First-principles data

formula & case & method & remark & Ag 3d5/2 core-level binding energy relative to E$_{F}$ (calibrated against one experimental peak) [eV] & Ag 3d5/2 relative binding energy (substrate line set to zero) [eV] \\
\hline
clean Ag(111) surface & surface Ag atom (bonded to 9 Ag, and to O of the adsorbate; level with the adsorbate-free surface's top heavy atom; one of 3 alike) beside the adsorbed product of the step H2O → OH* + H* (H2O dissociates at a bond to H), adsorbed at a surface density of 0.87 × 10¹⁴ per cm² & PBEsol ΔSCF on r2SCAN+rVV10 geometries & the product may have lower forms & 367.94 & -0.38 \\